Tl2FrCl3 [I4/mmm, no. 139]
functional: DFT-PBEsol
remark: without LO-TO splitting
ω_max(Γ): 145 1/cm